| Formula | Symmetry | Case | Theory | Remark | Result |
|---|---|---|---|---|---|
| CrW$_{2}$TiN$_{4}$ | P3m1 | ε$_{biax}$ = -3.6% in the (0001) plane, all other strains zero | r2SCAN | - | avg. NN distance r$_{NN}$ 2.079 angstrom; minimum first-shell distance around Cr 1.986 angstrom; first-shell Cr bond distance (max.) 2.061 angstrom |
| BiAu$_{2}$In | Amm2 | - | PET-OMat-S (machine-learned potential) | - | ΔE vs. Pmmn order 15.75 meV/atom |
| Au2AgSn4 | R-3m | - | r2SCAN | - | V/N 24.0 A^3/atom |
| MnCa$_{2}$Br$_{6}$ | R$\bar{3}$ | - | r2SCAN | doubtful: it includes the strain energy of another functional's geometry | ΔE$_{f}$ -2.07 eV atom⁻¹ |
| GeSiC | I4$_{1}$md | - | PBEsol | - | V/N 13.9 A^3/atom |
| Cr$_{2}$Ca$_{2}$O$_{5}$ | P4/mmm | - | OFR2 | not the ground state | magnetic moment 0.67 μ_B/atom |
| chalcopyrite zinc tin antimonide | - | uniaxially strained by +2.4% along [110] | r2SCAN | - | strain energy 3.820 meV/atom; longitudinal stress in uniaxial tension (+) or compression (−) 1.597 GPa |
| antiperovskite SnBa$_{3}$O | Pm$\bar{3}$m | - | PBEsol | - | longitudinal sound velocity v$_{l}$ (polycrystalline) 3.704 km s⁻¹; polycrystalline shear wave velocity 2.215 km s⁻¹; Debye temperature from elastic constants 230.4 K |
| SnPbSe$_{2}$ | Amm2 | - | LDA | - | theoretical E$_{g}$ (direct) 0.323 eV |
| cupric oxide | C2/m | - | r2SCAN | doubtful | cell parameter a 5.615 angstrom; avg. NN distance r$_{NN}$ 1.914 angstrom |
| NiMoCl6 | R-3 | - | HSE06 | - | Debye temperature from elastic constants 312.8 K |
| Mg2GdAg | I4/mmm | - | PET-OMat-S (machine-learned potential) | - | V/N 22.2 A^3/atom |